| Formula | System | Functional | Remark | ΔE<sub>seg</sub> for the lowest-energy segregation site, bulk Ta interstitial reference (negative = attractive) [eV] |
|---|---|---|---|---|
| grain-boundary O in bcc Ta, S3 (111)[1-10] symmetric tilt boundary | one solute atom per 0.76 nm² | r2SCAN | this method missed its lab check | -0.60 |